First-principles data

HSE06 hybrid DFT run on TiHfGe2 (space group R-3m, no. 166) finished: density of electronic states g(E) within roughly 0.2 eV on either side of the Fermi level = 0.189 states/eV per atom, ⟨vF⟩ = 5.765 10⁵ m/s
r2SCAN meta-GGA run on LiICl2 (space group R-3m, no. 166) (remark: doubtful: it relaxed to a cell whose proportions differ from the given one's by over 8%) finished: V/N = 34.4 Å³ per atom
HSE06 hybrid DFT run on Pb2NiZnY (space group I-4m2, no. 119) finished: theoretical Eg = 0.00 eV
rev-vdW-DF2 run on GaCuPdIr (space group F-43m, no. 216), biaxial ε∥ = +2%, (001) plane finished: V/N = 14.0 Å³ per atom